First-principles data

When F_i near the SiO₂/Si(001) interface in model 2 (1.3 Å deep in the Si from interface 1, bonds to 2 Si at charge +1 vs. 1 Si at charge -1) is calculated with HISS (remark: one site in one model; includes a wider rearrangement of the stack; its rebonding leaves an atom further out short of a bond; the defect moves or rebonds away from this site; its depth differs with its charge; the same calculation in HSE06 missed its lab check), the effective correlation energy U (charge 0) is -0.08 eV.
We ran TASK on O_i near the SiO₂/GaN interfaces (polar faces of GaN) (0.8 Å into the amorphous SiO2 from interface 1, the Ga face, (0001), of GaN against SiO2, bonded to 2 Ga + 1 Si at charge +1, bonded to 1 Ga + 1 Si at charge -2) (remark: one site in one model; the defect moves or rebonds away from this site; the same calculation in HSE06 missed its lab check) and found that its effective correlation energy U (charge 0) is 1.28 eV and its effective correlation energy U (charge -1) is 0.29 eV.
When interstitial O near the SiO₂/Si₀.₅Ge₀.₅(001) interface, with the Si₀.₅Ge₀.₅ strained to Si (0.1-Å depth in Si₀.₅Ge₀.₅ relative to interface 1, 2 Si first neighbours at q = 0 versus 2 at q = -2) is calculated with HISS (remark: one site in one model; its rebonding leaves an atom further out short of a bond; the same calculation in HSE06 missed its lab check), the effective correlation energy U (charge -1) is -2.77 eV.
We ran HISS on Si on Al's site near the interface of amorphous Al2O3 on amorphous SiO2 (1.0 Å into the amorphous Al2O3 from interface 2, at a site bonded to 4 O) (remark: one site in one model; the same calculation in HSE06 missed its lab check) and found that its effective correlation energy U (charge 0) is -0.74 eV.
When an As vacancy near the interface of Al2O3 on As-terminated In0.5Ga0.5As(001) (3.8 Å into the In0.5Ga0.5As from interface 1, the upper As-terminated (001) face of In0.5Ga0.5As against Al2O3, at a site bonded to 2 Ga + 2 In) is calculated with DFT-r2SCAN (remark: one site in one model; includes a wider rearrangement of the stack; not converged with the cell's size; the same calculation in HSE06 missed its lab check), the effective correlation energy U (charge 0) is -0.16 eV and the effective correlation energy U (charge -1) is 0.36 eV.
When interstitial H near the interface of HfO2 on GaN(0001) (1.0 Å into the amorphous HfO2 from interface 1, the Ga face, (0001), of GaN against HfO2, bonded to 1 O at charge +1, bonded to 2 Hf at charge -1) is calculated with HISS (remark: one site in one model; the H stays a proton, with its electrons on the stack's own atoms; not converged with the cell's size; the same calculation in HSE06 missed its lab check), the effective correlation energy U (charge 0) is -2.75 eV.
When interstitial oxygen near the interface between amorphous HfO₂ and the underlying amorphous In₂O₃ (2.9 Å inward from interface 2 in amorphous In₂O₃, bonded to 1 Hf + 2 In at q = +1 and to 4 In at q = -2) is calculated with HISS (remark: one site in one model; the defect moves or rebonds away from this site; a charge may be bound only by the small cell; its depth differs with its charge; the same calculation in HSE06 missed its lab check), the effective correlation energy U (charge 0) is 1.89 eV.
We ran HISS on interstitial fluorine near the interface between amorphous Al₂O₃ and the underlying amorphous InGaZn₄O₇ (a-Al₂O₃ side, 0.1 Å from interface 1, nearest neighbors 1 Al and 1 Zn (q = +1), 2 Al (q = -1)) (remark: one site in one model; includes a wider rearrangement of the stack; involves a charge at which the stack's own anions bond to each other; the defect moves or rebonds away from this site; not converged with the cell's size; the same calculation in HSE06 missed its lab check) and found that its effective correlation energy U (charge 0) is -0.41 eV.
We ran HSE06+D3(BJ) on interstitial hydrogen near the interface between amorphous HfO₂ and monolayer WSe₂ (0.4 Å into monolayer WSe₂ from interface 2, bonded to 1 O in charge state +1 and to 2 Hf in charge state -1) (remark: one site in one model; its depth differs with its charge; this method missed its lab check) and found that its effective correlation energy U (charge 0) is -3.45 eV.
When an O vacancy near the interface of orthorhombic Hf₀.₅Zr₀.₅O₂(100) on amorphous Al₂O₃ (1.0 Å from interface 2 in a-Al₂O₃, coordinated by 2 Al and 1 Zr) is calculated with TASK (remark: one site in one model; a lower structure may be missing; the same calculation in HSE06 missed its lab check), the effective correlation energy U (charge +1) is 0.41 eV.
We ran HISS on interstitial-type Si defect near the boundary of a SiO₂ layer on Si₃N₄ (a-Si₃N₄ at 6.6 Å from interface 2, charge state +4: 4 N, charge state -2: 1 H + 2 N + 1 Si) (remark: one site in one model; includes a wider rearrangement of the stack; its rebonding leaves an atom further out short of a bond; the defect moves or rebonds away from this site; not converged with the cell's size; the same calculation in HSE06 missed its lab check) and found that its effective correlation energy U (charge +3) is -0.77 eV.
When C_i near the SiO₂/4H-SiC(11̄00) interface (1.0 Å inward from interface 1 in amorphous SiO₂, bonded to 1 C + 1 O at q = +2 and to 1 O at q = -2) is calculated with HISS (remark: one site in one model; includes a wider rearrangement of the stack; its rebonding leaves an atom further out short of a bond; the same calculation in HSE06 missed its lab check), the effective correlation energy U (charge +1) is 2.04 eV, the effective correlation energy U (charge 0) is 1.11 eV and the effective correlation energy U (charge -1) is 0.88 eV.
We ran TASK on interstitial oxygen near the interface between amorphous HfO₂ and the underlying amorphous InGa₃Zn₂O₈ (0.1 Å inside amorphous HfO₂ from interface 2, 1×Hf + 2×O bonding in charge state +2, 2×Hf + 1×In in charge state -2) (remark: one site in one model; not converged with the cell's size; the same calculation in HSE06 missed its lab check) and found that its effective correlation energy U (charge -1) is -0.47 eV.
We ran TASK on interstitial oxygen near the interface between amorphous Al₂O₃ and the underlying amorphous InGa₃Zn₂O₈ (depth of 0.2 Å in amorphous InGa₃Zn₂O₈ from interface 1, 1 O neighbor(s) in charge state +2, 2 Ga and 2 Zn neighbor(s) in charge state -2) (remark: one site in one model; includes a wider rearrangement of the stack; the defect moves or rebonds away from this site; its depth differs with its charge; the same calculation in HSE06 missed its lab check) and found that its effective correlation energy U (charge 0) is -0.70 eV.
When O interstitial in amorphous Ga₂O₃ (site in which it sits as a peroxide ion with charge 0, the two O atoms having Ga neighbours at 2.14, 2.16 Å and at 1.84 Å respectively) is calculated with DD-PBE0 (remark: a learned potential made the glass; not checked against measurements, and a related check on crystals missed; a single hole may be bound too weakly; one site in one model; a lower form of another sort isn't counted), the effective correlation energy U is -1.24 eV.
When interstitial O in non-crystalline In-Zn oxide of metal ratio In:Zn = 5:1 (site hosting a peroxide (O–O) dimer at q = 0, O neighbours Zn at 2.02, 2.04 Å and In at 2.26 Å, partner O neighbours In at 2.14, 2.15 Å) is calculated with HISS (remark: a learned potential made the glass; not checked against measurements, and a related check on crystals missed; a single hole may be bound too weakly; one site in one model; includes a lasting rearrangement of the glass), the effective correlation energy U is 0.56 eV.